Computed values

At the GFN1-xTB (tight binding) level, In5PAs4 (I-4) (-2% uniaxial strain along [100]) shows a strain energy of 1.078 meV atom⁻¹ and a σ (uniaxial, tension positive) of -0.626 GPa.
According to SevenNet-0+D3(BJ) (machine-learned potential), ScIn2AlO6 (Cm) (+1% biaxial strain in the (010) plane) has a strain energy of 1.980 meV atom⁻¹ and a mean in-plane stress (negative in compression) of 2.618 GPa.
At the SevenNet-0 (machine-learned potential) level, MnBiS2Cl (C2/m) (+3% biaxial strain in the (001) plane) shows a strain energy of 8.328 meV atom⁻¹ and a mean in-plane stress (negative in compression) of 1.811 GPa.
At the GGA-PBEsol level, Al2 N5 Sc3 (C2/m, monoclinic) (+3% isotropic strain within the (100) plane) (remark: doubtful: two programs disagree under PBEsol) shows a strain energy of 25.33 meV atom⁻¹.